Calculated properties

MgGeZn2S2O2 (Pmm2, No. 25) by r2SCAN -> hole mass (harmonic mean over directions) 1.196 m_e, highest zone-centre vibration of the computed cell 533.1 cm⁻¹
NaCuAsO4 (I-4, No. 82) by r2SCAN -> hole mass (harmonic mean over directions) 3.562 m_e, largest spin moment on one atom 0.705 μB
Mg2HgCd3S3Te3 (P31m, No. 157) by rMGGAC -> hole mass (harmonic mean over directions) 0.471 m_e
GaB4N3P2 (Imm2) by GFN1-xTB (tight binding) (remark: doubtful) -> hole mass (harmonic mean over directions) 0.690 m_e
NaIrS2 (P-3m1) by TASK -> hole mass (harmonic mean over directions) 0.885 m_e
InAl3Sb2P2 (P3m1, No. 156) by MS2 -> hole mass (harmonic mean over directions) 0.280 m_e
Ga2Hf2O7 (C2/m) by TASK -> hole mass (harmonic mean over directions) 1.718 m_e
Mg2AsN3 (Cmc2_1, No. 36) by PBEsol+D3(BJ) -> hole mass (harmonic mean over directions) 1.266 m_e
HfTiSn2C4 (P3m1) by AM05 -> hole mass (harmonic mean over directions) 0.508 m_e
K4LiI5 (R-3m) by EV93 -> hole mass (harmonic mean over directions) 6.033 m_e
MgZnSn2O6 (Imm2, No. 44) by PBEsol (remark: doubtful) -> hole mass (harmonic mean over directions) 1.321 m_e
Ga2AlP2Sb (I-4m2) by SCAN -> hole mass (harmonic mean over directions) 0.184 m_e